DFT results

With r2SCAN, we obtain for PtSc₄Zn₃ (Pmmm, No. 47) a second-order elastic constant C44 of 31.6 GPa, a second-order elastic constant C55 of 74.6 GPa and a second-order elastic constant C66 of 75.8 GPa.

With r2SCAN, we obtain for Sr3Zn11 (Immm) a ρ × λ (worst axis) of 23.4 ×10⁻¹⁶ Ω m².

Calculations on LaMgRbSe₃ (Cmcm, No. 63) with r²SCAN+rVV10 yield a Bader partial charge averaged over Rb sites of 0.82 e, a Bader partial charge averaged over La sites of 1.85 e, a Bader partial charge averaged over Mg sites of 1.63 e and a Bader partial charge averaged over Se sites of -1.43 e.

With r2SCAN, we obtain for Pd8B2Sb (C2/m) a Pd 4d partial density of states at the Fermi level per eV per Pd atom of 0.26, a B 2p partial density of states at the Fermi level per eV per B atom of 0.31, a Sb 5s partial density of states at the Fermi level per eV per Sb atom of 0.079 and a Sb 5p partial density of states at the Fermi level per eV per Sb atom of 0.44.

Calculations on F₂KO₂P (Pnma, No. 62) with r2SCAN yield a first-order pressure coefficient of the electronic gap of 156 meV/GPa, a computed hydrostatic deformation potential of the gap (dE_g/dlnV) of -2.68 eV, a computed dE_g^dir/d ln V of -2.45 eV and a hydrostatic bulk modulus of 17.2 GPa.

Calculations on Sr3Y2Ge3O12 (Ia-3d) with HSE06 yield a computed E_g of 5.05 eV.

Calculations on FeHf₂Rh (P4/mmm, No. 123) with r2SCAN yield a 5d-projected electron count per Hf site in the occupied bands of 3.0, a DOS-weighted average of E − E_F over occupied Hf 5d states of -2.76 eV, a 3d-projected electron count per Fe site in the occupied bands of 6.9, a DOS-weighted average of E − E_F over occupied Fe 3d states of -1.71 eV, a 4d-projected electron count per Rh site in the occupied bands of 8.2 and a DOS-weighted average of E − E_F over occupied Rh 4d states of -3.52 eV.

Calculations on Ga₄MgPd₃Sr₂ (P-4m2, No. 115) with r2SCAN yield a DOS at the Fermi level of 0.57 per eV per atom.

With r2SCAN, we obtain for CeCuOTe (P2₁/m, No. 11) a fully spin-polarised energy range at the top of the valence band of 0.54 eV and an energy separation between the spin-up and spin-down conduction band minima of 0.47 eV.

With r2SCAN, we obtain for NiZn₂Zr (Pmmn, No. 59) a computed E_g of 0.00 eV.

With r²SCAN+rVV10 shifted to the HSE06 gap, we obtain for I₅Li₃Rb₂ (C2/m, No. 12) a refractive index in the long-wavelength limit of 1.83, an ε_∞ of 3.36, a refractive index at 589 nm of 1.88, a long-wavelength birefringence of 0.004, a birefringence at 589 nm of 0.006 and an Abbe number (ν_d) of 27.

With r²SCAN+rVV10 shifted to the HSE06 gap, we obtain for F₅Re (C2/c, No. 15) a computed excess of the optical onset over the energy gap of 0.13 eV, a direct absorption edge (α = 10 μm⁻¹) of 3.62 eV, a direct contribution to the absorption coefficient at 589 nm of 0.00 per μm and a limiting efficiency of a 0.5-micrometre-thick solar cell based on the direct absorption spectrum of 4.2 %.

Calculations on AuF₆Pd (P-1, No. 2) with r2SCAN yield a second-order elastic constant C24 of 9.5 GPa, a second-order elastic constant C25 of -7.6 GPa, a second-order elastic constant C26 of -6.9 GPa, a second-order elastic constant C34 of 12.1 GPa, a second-order elastic constant C35 of -0.8 GPa and a second-order elastic constant C36 of -6.9 GPa.

With r²SCAN+U, we obtain for CoFeO₆Yb₂ (C2/m, No. 12) a fully spin-polarised energy range at the top of the valence band of 0.08 eV and an energy separation between the spin-up and spin-down conduction band minima of 2.31 eV.

Calculations on KSnVCl6 (P312) with r²SCAN+U+rVV10 yield a heat of formation of -1.52 eV/atom.

Calculations on InSc₂Se (R3m, No. 160) with r2SCAN yield a bulk modulus B_0 of 73 GPa.